Simulation summary

polar o-phase (Pca21) ZrO<sub>2</sub> (101) film with 8 layers of metal ions and vacuum on both sides, polar axis along c, 5 H<sub>2</sub>O adsorbed on each surface per 37 Å² cell
functional: r2SCAN+rVV10
remark: not checked against measurements; it may have no barrier to the lower form; only metastable
mean metal–ligand bond distance ⟨d⟩ in metal layer 1 numbered from the positive polar face: 2.133 Å
mean metal–ligand bond distance ⟨d⟩ in metal layer 2 numbered from the positive polar face: 2.136 Å
mean metal–ligand bond distance ⟨d⟩ in metal layer 3 numbered from the positive polar face: 2.143 Å
mean metal–ligand bond distance ⟨d⟩ in metal layer 4 numbered from the positive polar face: 2.131 Å
mean metal–ligand bond distance ⟨d⟩ in metal layer 5 numbered from the positive polar face: 2.136 Å
mean metal–ligand bond distance ⟨d⟩ in metal layer 6 numbered from the positive polar face: 2.134 Å

substrate-free Hf<sub>0.5</sub>Zr<sub>0.5</sub>O<sub>2</sub> film 2 cation layers thick, cut parallel to the (100) plane of the monoclinic P21/c crystal, clean surfaces, Hf and Zr occupying alternate lattice planes
functional: r2SCAN+rVV10
remark: not checked against measurements
layer-averaged bond length for cation layer 1 (layer 1 outermost, both faces averaged): 2.069 Å

substrate-free HfO<sub>2</sub> film 6 cation layers thick, cut parallel to the (100) plane of the monoclinic P21/c crystal, NH<sub>3</sub> coverage of 2 per 27 Å² on each side
functional: r2SCAN+rVV10
remark: not checked against measurements
layer-averaged bond length for cation layer 1 (layer 1 outermost, both faces averaged): 2.143 Å
layer-averaged bond length for cation layer 2 (layer 1 outermost, both faces averaged): 2.123 Å
layer-averaged bond length for cation layer 3 (layer 1 outermost, both faces averaged): 2.126 Å

unsupported w-ZnO(0001) film (P6_3mc, 7 cation layers), pristine surface
functional: r2SCAN+rVV10
remark: not checked against measurements
mean metal–ligand bond distance ⟨d⟩ in metal layer 1 numbered from the positive polar face: 1.904 Å
mean metal–ligand bond distance ⟨d⟩ in metal layer 2 numbered from the positive polar face: 1.950 Å
mean metal–ligand bond distance ⟨d⟩ in metal layer 3 numbered from the positive polar face: 1.949 Å
mean metal–ligand bond distance ⟨d⟩ in metal layer 4 numbered from the positive polar face: 1.949 Å
mean metal–ligand bond distance ⟨d⟩ in metal layer 5 numbered from the positive polar face: 1.949 Å
mean metal–ligand bond distance ⟨d⟩ in metal layer 6 numbered from the positive polar face: 1.943 Å

freestanding rutile-type GeO<sub>2</sub> (P42/mnm) nanosheet with (101) faces and a thickness of 6 cation layers, pristine surface
functional: r2SCAN+rVV10
remark: not checked against measurements
layer-averaged bond length for cation layer 1 (layer 1 outermost, both faces averaged): 1.808 Å
layer-averaged bond length for cation layer 2 (layer 1 outermost, both faces averaged): 1.884 Å
layer-averaged bond length for cation layer 3 (layer 1 outermost, both faces averaged): 1.889 Å

a free-standing (0001) film of 2 cation layers cut from hexagonal (P-3m1) La2O3, indexed on a 3.9 × 3.9 × 6.1 Å cell, bare
functional: r2SCAN+rVV10
remark: not checked against measurements
layer-averaged bond length for cation layer 1 (layer 1 outermost, both faces averaged): 2.438 Å

freestanding rutile-type TiO<sub>2</sub> (P42/mnm) nanosheet with (101) faces and a thickness of 6 cation layers, bare slab, in-plane cell relaxed, areas from the unrelaxed cell
functional: r2SCAN+rVV10
remark: not checked against measurements
layer-averaged bond length for cation layer 1 (layer 1 outermost, both faces averaged): 1.877 Å
layer-averaged bond length for cation layer 2 (layer 1 outermost, both faces averaged): 1.942 Å
layer-averaged bond length for cation layer 3 (layer 1 outermost, both faces averaged): 1.949 Å

a free-standing (001) film of 6 cation layers cut from β (C2/m) Ga2O3, indexed on a 12.2 × 3.0 × 5.8 Å cell, 2×1 cell, with 2 HF taken up on each face per 37 Å² cell
functional: r2SCAN+rVV10
remark: not checked against measurements
layer-averaged bond length for cation layer 1 (layer 1 outermost, both faces averaged): 1.914 Å
layer-averaged bond length for cation layer 2 (layer 1 outermost, both faces averaged): 1.931 Å
layer-averaged bond length for cation layer 3 (layer 1 outermost, both faces averaged): 1.930 Å